Computed values

an O vacancy with added NH near the interface of amorphous Al2O3 on amorphous SiO2, 1.2 Å into the amorphous Al2O3 from interface 1 by DFT-HSE06 (remark: one site in one model; a nearby site is lower; a lower state of another sort isn't counted; includes a wider rearrangement of the stack; a lower structure may be missing; not checked against measurements) -> reaction energy for passivation with N$_2$ and H$_2$ molecules as sources and sinks of atoms (negative if exothermic), E$_F$ at mid-gap of amorphous Al$_2$O$_3$ -1.49 eV, passivation energy, NH$_3$ in and H$_2$ out, exothermic < 0, Fermi level at amorphous Al$_2$O$_3$ mid-gap -0.37 eV